DFT results

* Sn2GeC2 (Imm2): DFT (LDA) lowest optical phonon at the zone centre (negative if imaginary) -34.73 cm⁻¹
* Fe2PtPd (P4/mmm), -3% (100) biaxial strain, out-of-plane dimension fixed: DFT-PBEsol net magnetic moment 1.6 μB/atom
* LiBaAs (P-6m2): DFT-PBEsol volume 26 Å³/atom
* ordered W0.5Mo0.5SSe (P3m1), +0.5% biaxial strain parallel to (0001): GLLB-SC mean electron effective mass 0.54 m_e